crystal, space group, system, functional, remark, result
HfPt2Se3Te3, P3m1, -, PBE+D3(BJ), "doubtful: the average over energy may be far from the value at the Fermi level itself, and can even change the other way", density of states within about 0.4 eV of the Fermi level 0.273 states/eV per atom
Li7Pb2, Cmmm, -, r2SCAN, -, density of states within about 0.4 eV of the Fermi level 0.170 states/eV per atom
Fe2AsI, -, "Te incorporated on the As sublattice in a sheet, doped with 25% tellurium", PBE, -, density of states within about 0.4 eV of the Fermi level 0.621 states/eV per atom; spin polarisation near the Fermi level -17.87 %; net spin moment of the cell 22.32 μB; largest spin moment on one atom 2.695 μB
Mg12CdAgIn2, I4/mmm, -, PBE, -, density of states within about 0.4 eV of the Fermi level 0.411 states/eV per atom; energy of mixing from Mg6AgIn and Mg6CdIn in the P4/mmm structure 1.558 meV/atom
NbTaSi2, Pmm2, "W substituting for Ta, 1 in 8", PBEsol, -, density of states within about 0.4 eV of the Fermi level 0.415 states/eV per atom
Ba2Fe4P3Br3, Amm2, -, r2SCAN, -, density of states within about 0.4 eV of the Fermi level 0.406 states/eV per atom; spin polarisation near the Fermi level -36.41 %; largest spin moment on one atom 2.890 μB
Sn2Si4C5Ge, Pm, "Al incorporated on the Sn sublattice (4-fold site), substituted fraction x = 1/4", PBEsol, -, density of states within about 0.4 eV of the Fermi level 0.082 states/eV per atom
Nb3WO8, C2/m, -, r2SCAN, -, density of states within about 0.4 eV of the Fermi level 0.426 states/eV per atom
Ga2NP, R3m, "C incorporated on the N sublattice, substituted fraction x = 1/7", rSCAN, -, density of states within about 0.4 eV of the Fermi level 0.096 states/eV per atom
NbMoGe4, Pmc21, "neutral Nb vacancy, 24-atom cell", PBE, -, density of states within about 0.4 eV of the Fermi level 0.389 states/eV per atom
tungsten diarsenide (WAs2), C2/m, "neutral vacancy on the W sublattice, supercell of 36 atoms", PBE, -, density of states within about 0.4 eV of the Fermi level 0.402 states/eV per atom
Pd8SnPb3Ge4, Cm, -, LDA, -, density of states within about 0.4 eV of the Fermi level 0.303 states/eV per atom; energy of mixing from Pd2SnGe and Pd2PbGe in the Pmn21 structure 2.611 meV/atom
VRuCoNiSi8, Cm, -, AM05, -, density of states within about 0.4 eV of the Fermi level 0.369 states/eV per atom
Mg3ZnSe2S2, P4/mmm, -, PW91, doubtful, density of states within about 0.4 eV of the Fermi level 0.043 states/eV per atom
hcp magnesium metal, -, -, PBE, doubtful, density of states within about 0.4 eV of the Fermi level 0.367 states/eV per atom
rock-salt ZrN, Fm-3m, "neutral N interstitial, 32-atom cell", LDA, -, density of states within about 0.4 eV of the Fermi level 0.332 states/eV per atom
zirconium disilicide (ZrSi2), Cmcm, "neutral interstitial B atom, supercell of 30 atoms", r2SCAN, -, density of states within about 0.4 eV of the Fermi level 0.349 states/eV per atom
WMoN2, P3m1, "B substituting for N (site 4 of 4), 1 in 16", r2SCAN+rVV10, -, density of states within about 0.4 eV of the Fermi level 0.320 states/eV per atom
LiIn2, P-3m1, "Ga incorporated on the Li sublattice, doped with 25% gallium", rSCAN, "doubtful: the k-mesh, or the interpolation on it, may be too coarse", density of states within about 0.4 eV of the Fermi level 0.407 states/eV per atom
CoPtAl2, P4/mmm, "Pd incorporated on the Pt sublattice, substituted fraction x = 1/8", PBE, -, density of states within about 0.4 eV of the Fermi level 0.383 states/eV per atom; spin polarisation near the Fermi level 7.98 %; net spin moment of the cell 6.16 μB; largest spin moment on one atom 0.813 μB
ScTi3N4, Cmmm, "C incorporated on the N sublattice (next to 1 Sc and 5 Ti), doped with 6.25% carbon", PBEsol, -, density of states within about 0.4 eV of the Fermi level 0.353 states/eV per atom
Ta4Si3C, Pm-3m, -, PBEsol, -, density of states within about 0.4 eV of the Fermi level 0.531 states/eV per atom
SbVTe4, -, 2D sheet, PBE, -, density of states within about 0.4 eV of the Fermi level 0.539 states/eV per atom; spin polarisation near the Fermi level 30.04 %; largest spin moment on one atom 1.214 μB
Nb2SSe3, P-6m2, -, r2SCAN, doubtful, density of states within about 0.4 eV of the Fermi level 0.692 states/eV per atom
TaWS4, P-6m2, "Nb incorporated on the W sublattice, substituted fraction x = 1/4", PBE+D3(BJ), doubtful, density of states within about 0.4 eV of the Fermi level 0.440 states/eV per atom
TaMoSe2Te2, P3m1, -, LDA, -, density of states within about 0.4 eV of the Fermi level 0.440 states/eV per atom
Na4CaCS, P-6m2, -, PBEsol, -, density of states within about 0.4 eV of the Fermi level 0.141 states/eV per atom
SnSiGe2S4Se4, Pm, "neutral S vacancy (next to 1 Ge and 2 Si), 24-atom cell", PBE+D3(BJ), doubtful, density of states within about 0.4 eV of the Fermi level 0.149 states/eV per atom
Co4Cu3Ag, P-6m2, -, WC, -, density of states within about 0.4 eV of the Fermi level 1.018 states/eV per atom; spin polarisation near the Fermi level -64.60 %; largest spin moment on one atom 1.598 μB
MoNbSe4, P-6m2, "Fe incorporated on the Mo sublattice, substituted fraction x = 1/4", rev-vdW-DF2, -, density of states within about 0.4 eV of the Fermi level 0.551 states/eV per atom; spin polarisation near the Fermi level 12.76 %; net spin moment of the cell 1.419 μB; largest spin moment on one atom 1.416 μB
FeCoNi, P3m1, -, PBEsol, -, density of states within about 0.4 eV of the Fermi level 1.158 states/eV per atom; spin polarisation near the Fermi level -54.74 %; largest spin moment on one atom 2.438 μB
RhCu2Al2, R3m, "Si incorporated on the Al sublattice (next to 6 Al, 3 Cu and 3 Rh), doped with 7.14% silicon", r2SCAN, -, density of states within about 0.4 eV of the Fermi level 0.446 states/eV per atom